lead diselenide (PbSe2) [P42/mnm]
functional: DFT (LDA)
energy of formation: 0.17 eV/atom

MoRuNiAl [P4mm]
functional: DFT-PBE
remark: doubtful: it includes the strain energy of another functional's geometry
energy of formation: -0.29 eV/atom

Pb2SnS3 [I4/mmm]
functional: DFT-r2SCAN
energy of formation: -0.58 eV/atom

Hf2TiN3 [P-3m1]
functional: DFT-PBE
remark: doubtful: it includes the strain energy of another functional's geometry
energy of formation: -1.83 eV/atom